Crystal & Symmetry & Theory & Remark & top zone-centre optical mode [cm^-1] \\
\hline
Ru₂GaP & P2₁ & PBEsol & without LO-TO splitting & 441 \\